Simulation summary

CH₃CO(a) → CH₃(a) + CO(a) on the ruthenium (0001) surface by harmonic transition-state theory on optB88-vdW//rev-vdW-DF2 (remark: the same calculation in rev-vdW-DF2 missed its lab check on barriers) => log10 k_fwd (s⁻¹) at 200 °C 2.7, log10 k_fwd (s⁻¹) at 300 °C 4.4, log10 k_fwd (s⁻¹) at 400 °C 5.6, log10 of the reverse rate constant in s⁻¹ at 300 °C, per site at unit coverages -1.8
Ir(211): cyclo[C(CHCH₃)CHCHCHCH]* → cyclo[C(CHCH₂)CHCHCHCH]* + H* by harmonic transition-state theory on RPBE//rev-vdW-DF2 => log10 k_fwd (s⁻¹) at 200 °C 8.1, log10 k_fwd (s⁻¹) at 300 °C 8.8, log10 k_fwd (s⁻¹) at 400 °C 9.3, log10 of the reverse rate constant in s⁻¹ at 300 °C, per site at unit coverages 3.6, log10 of the reactive sticking probability at 300 °C 0.0
the reaction CH3OH* → CH2OH* + H* on Si-terminated Mo3Si(110) by harmonic transition-state theory on rev-vdW-DF2 (remark: this method missed its lab check on barriers; the barrier may be too low, as DFT didn't follow the whole path) => log10 k_fwd (s⁻¹) at 200 °C 0.0, log10 k_fwd (s⁻¹) at 300 °C 2.2, log10 k_fwd (s⁻¹) at 400 °C 3.8, log10 of the reverse rate constant in s⁻¹ at 300 °C, per site at unit coverages 5.2, log10 of the reactive sticking probability at 300 °C -8.2
reaction Al(dmap)I* → AlI* + dmap* on Al/Ni-terminated NiAl(110), dmap: 1-dimethylamino-2-propoxide by harmonic transition-state theory on r2SCAN+rVV10//rev-vdW-DF2 (remark: the same calculation in rev-vdW-DF2 missed its lab check on barriers) => log10 k_fwd (s⁻¹) at 200 °C -5.0, log10 k_fwd (s⁻¹) at 300 °C -1.8, log10 k_fwd (s⁻¹) at 400 °C 0.5, log10 of the reverse rate constant in s⁻¹ at 300 °C, per site at unit coverages 6.7
reaction MoO2Cl2* + SiH3* → MoO2Cl* + SiH3Cl* on Si-terminated hexagonal MoSi2(10-11) by harmonic transition-state theory on RPBE//rev-vdW-DF2 (remark: further bonds break past the saddle) => log10 of the forward reaction rate per site in s⁻¹ at unit coverages and 200 °C -0.4, log10 of the forward reaction rate per site in s⁻¹ at unit coverages and 300 °C 1.9, log10 of the forward reaction rate per site in s⁻¹ at unit coverages and 400 °C 3.4, log10 of the reverse rate constant in s⁻¹ at 300 °C, per site at unit coverages 1.5
cleavage of iodine from surface-bound AlI₂, with AlI and I both staying adsorbed, on Al₃Ti(110) terminated by aluminum by harmonic transition-state theory on r2SCAN+rVV10//rev-vdW-DF2 (remark: the same calculation in rev-vdW-DF2 missed its lab check on barriers) => log10 k_fwd (s⁻¹) at 200 °C 9.6, log10 k_fwd (s⁻¹) at 300 °C 10.1, log10 k_fwd (s⁻¹) at 400 °C 10.5, log10 of the reverse rate constant in s⁻¹ at 300 °C, per site at unit coverages 12.5
Langmuir–Hinshelwood step WOF₄* + BH₂* → WOF₃* + BH₂F* on W(110) by harmonic transition-state theory on r2SCAN+rVV10//rev-vdW-DF2 (remark: the same calculation in rev-vdW-DF2 missed its lab check on barriers) => log10 of the forward reaction rate per site in s⁻¹ at unit coverages and 200 °C 2.8, log10 of the forward reaction rate per site in s⁻¹ at unit coverages and 300 °C 4.5, log10 of the forward reaction rate per site in s⁻¹ at unit coverages and 400 °C 5.7, log10 of the reverse rate constant in s⁻¹ at 300 °C, per site at unit coverages 1.0
surface reaction CH₂CHCC* → CHCHCC* + H* on the Si-terminated PtSi(011) surface (axes b < a < c) by harmonic transition-state theory on optB88-vdW//rev-vdW-DF2 (remark: the same calculation in rev-vdW-DF2 missed its lab check on barriers; the surface itself rearranges) => log10 k_fwd (s⁻¹) at 200 °C 3.2, log10 k_fwd (s⁻¹) at 300 °C 5.0, log10 k_fwd (s⁻¹) at 400 °C 6.4
cleavage of NH* to H* + N* on Rh(111) with a preadsorbed C adlayer of areal density 4.0 nm⁻², in-plane cell area 1.01 nm² by harmonic transition-state theory on RPBE//rev-vdW-DF2 (remark: the layer rearranges into a higher form than its reference, and a lower one may exist) => log10 k_fwd (s⁻¹) at 200 °C 1.6, log10 k_fwd (s⁻¹) at 300 °C 3.6, log10 k_fwd (s⁻¹) at 400 °C 5.1
reaction TiCp(NH)Cl2* → Ti(HCl)CpNCl* on N/Ti-terminated TiN(100) by harmonic transition-state theory on RPBE//rev-vdW-DF2 (remark: only an estimate, as no saddle converged) => log10 k_fwd (s⁻¹) at 200 °C -15.7, log10 k_fwd (s⁻¹) at 300 °C -10.5, log10 k_fwd (s⁻¹) at 400 °C -6.9, log10(k_−1/s⁻¹), reverse step, T = 300 °C 8.7
NH₂NH(a) → NH₂(a) + NH(a) on the molybdenum (111) surface by harmonic transition-state theory on r2SCAN+rVV10//rev-vdW-DF2 (remark: the same calculation in rev-vdW-DF2 missed its lab check on barriers) => log10 k_fwd (s⁻¹) at 200 °C 9.4, log10 k_fwd (s⁻¹) at 300 °C 10.1, log10 k_fwd (s⁻¹) at 400 °C 10.7, log10 of the reverse rate constant in s⁻¹ at 300 °C, per site at unit coverages -9.4
surface reaction CoH(PF₃)₂_ads → Co(PF₃)₂_ads + H_ads on CoAl(110), Al/Co termination by harmonic transition-state theory on rev-vdW-DF2 (remark: this method missed its lab check on barriers; the saddle has no imaginary mode on a rigid slab) => log10 k_fwd (s⁻¹) at 200 °C 10.5, log10 k_fwd (s⁻¹) at 300 °C 10.8, log10 k_fwd (s⁻¹) at 400 °C 11.0, log10 of the reverse rate constant in s⁻¹ at 300 °C, per site at unit coverages 8.2
TaNF₃* decomposition to TaF₃* + N* on the N termination of ε-TaN(101̄1) by harmonic transition-state theory on RPBE//rev-vdW-DF2 => log10 k_fwd (s⁻¹) at 200 °C -27.8, log10 k_fwd (s⁻¹) at 300 °C -20.7, log10 k_fwd (s⁻¹) at 400 °C -15.7, log10 of the reverse rate constant in s⁻¹ at 300 °C, per site at unit coverages -13.9
reaction Al(CH₃)₂F* → Al(CH₃)F* + CH₃* on Al-terminated γ-TiAl(110) by harmonic transition-state theory on RPBE//rev-vdW-DF2 => log10 k_fwd (s⁻¹) at 200 °C 12.1, log10 k_fwd (s⁻¹) at 300 °C 12.2, log10 k_fwd (s⁻¹) at 400 °C 12.3, log10 of the reverse rate constant in s⁻¹ at 300 °C, per site at unit coverages 9.8, log10 of the reactive sticking probability at 300 °C -0.6
reaction Me-amd* → CH3CNCH3* + CH3N* on Al/Sc-terminated Al3Sc(111), Me-amd: N,N'-dimethylacetamidinate by harmonic transition-state theory on RPBE//rev-vdW-DF2 => log10 k_fwd (s⁻¹) at 200 °C 9.2, log10 k_fwd (s⁻¹) at 300 °C 9.8, log10 k_fwd (s⁻¹) at 400 °C 10.2, log10 of the reverse rate constant in s⁻¹ at 300 °C, per site at unit coverages 0.2
formation of CHNH* and H* from CHNH₂* on the Mo/N-terminated β-Mo₂N(001) slab by harmonic transition-state theory on rev-vdW-DF2 (remark: this method missed its lab check on barriers) => log10 k_fwd (s⁻¹) at 200 °C 6.8, log10 k_fwd (s⁻¹) at 300 °C 7.9, log10 k_fwd (s⁻¹) at 400 °C 8.7, log10 of the reverse rate constant in s⁻¹ at 300 °C, per site at unit coverages 0.4